Computed values

* hydroxyl-terminated α-Al2O3(0001) at a bridging OH coverage of 15.3 nm⁻², O atom (in AlHO; bonded to H and Al) of the adsorbed product of the step (O)2AlMe* + H2O → (O)2Al(OH)* + CH4 (earlier: AlMe3 monomer binds at O-H and loses Me as CH4, then the grafted group loses Me as CH4 to another O-H), coverage 0.73 × 10¹⁴ cm⁻²: r2SCAN+rVV10 (remark: the product may have lower forms) Δz above the uppermost heavy atom of the adsorbate-free surface 2.3 Å
* bare Au(111), Cl atom (in Cl4Mo; bonded to Mo; Cl-Mo 2.31 Å) of the adsorbed product of the step MoCl5 → MoCl4* + Cl*, coverage 0.86 per nm²: r2SCAN+rVV10 (remark: the real surface's full reconstruction is left out; the product may have lower forms) Δz above the uppermost heavy atom of the adsorbate-free surface 2.8 Å
* OH/NH-terminated β-Si3N4(0001) with 6.0 OH nm⁻² and 6.0 NH nm⁻², N atom (in C11H24HfN3; bonded to 2 C and Hf; N-C 1.45 Å, N-Hf 2.03 Å) of reacted HfCp(NMe2)3 (turned into C11H24HfN3 (with H from the slab, on O)), coverage 0.67 × 10¹⁴ cm⁻²: r2SCAN+rVV10 (remark: the surface is metastable, as it has a lower form; other products may be lower) Δz above the uppermost heavy atom of the adsorbate-free surface 1.9 Å
* Ir(111) surface with a 1/4 ML (2×2) oxygen overlayer in fcc hollow sites, Cl atom (bonded to W; Cl-W 2.26 Å) of intact adsorbed WOCl4, coverage 0.98 × 10¹⁴ cm⁻²: r2SCAN+rVV10 (remark: partly dissociated, with a bond stretched by over 18%; at best metastable, as a reacted form is lower; a bond of the surface opens) Δz above the uppermost heavy atom of the adsorbate-free surface 3.3 Å
* clean p(2×2)-reconstructed Si0.5Ge0.5(100) surface with asymmetric dimers, Ru atom (bonded to H and 6 C, and to 2 Si and Ge of the surface) of intact adsorbed Ru(EtCp)2, coverage 0.82 × 10¹⁴ cm⁻²: r2SCAN+rVV10 (remark: one random arrangement of the alloy; partly dissociated, with a bond stretched by over 18%) Δz above the uppermost heavy atom of the adsorbate-free surface 0.9 Å
* Y2O3(111) (bixbyite, clean surface), Cl atom (bonded to Mo, and to Y of the surface; Cl-Mo 2.67 Å, Cl-surface Y 2.77 Å) of intact adsorbed MoO2Cl2, coverage 0.52 × 10¹⁴ cm⁻²: r2SCAN+rVV10 (remark: partly dissociated, with a bond stretched by over 18%; at best metastable, as a reacted form is lower) Δz above the uppermost heavy atom of the adsorbate-free surface 1.3 Å
* bare monoclinic HfO2(-111), N atom (bonded to 2 C and Zr, and to Hf of the surface; N-C 1.46 to 1.48 Å, N-Zr 2.37 Å, N-surface Hf 2.37 Å) of intact adsorbed ZrCp(NMe2)3, coverage 0.76 per nm²: r2SCAN+rVV10 Δz above the uppermost heavy atom of the adsorbate-free surface 1.1 Å
* bare AlN(10-10), O atom (in C12H10Co2O6; bonded to C, and to Al of the surface; O-C 1.19 Å, O-surface Al 2.02 Å) of reacted dicobalt hexacarbonyl tert-butylacetylene (rearranged), coverage 0.59 per nm²: r2SCAN+rVV10 (remark: other products may be lower) Δz above the uppermost heavy atom of the adsorbate-free surface 1.9 Å
* clean Si(100)-p(2×2) with buckled dimers, O atom (in O4Ru; bonded to Ru, and to Si of the surface; O-Ru 2.01 Å, O-surface Si 1.63 Å; one of 2 alike) of reacted RuO4 (inserted into a surface Si-Si bond), coverage 0.85 × 10¹⁴ cm⁻²: r2SCAN+rVV10 (remark: other products may be lower) Δz above the uppermost heavy atom of the adsorbate-free surface 1.2 Å
* bare GaN(10-10) surface, O atom (bonded to C; O-C 1.17 Å; one of 3 alike) of intact adsorbed W(CO)6, coverage 1.01 × 10¹⁴ cm⁻²: r2SCAN+rVV10 (remark: at best metastable, as a reacted form is lower) Δz above the uppermost heavy atom of the adsorbate-free surface 2.0 Å